HgPb<sub>2</sub>Se<sub>2</sub>Te [P-3m1] by PBEsol → average volume per atom 27.9 A^3/atom
In<sub>2</sub>Ag<sub>2</sub>MgLa [P-3m1] by HSE06 → elastic stiffness constant C<sub>33</sub> 64.92 GPa, elastic stiffness constant C<sub>44</sub> 23.36 GPa, polycrystalline Poisson's ratio ν (Hill average) 0.329, longitudinal wave velocity of the polycrystalline aggregate 3.603 km s⁻¹, polycrystalline shear wave velocity 1.819 km s⁻¹, Debye temperature derived from elastic moduli 210.2 K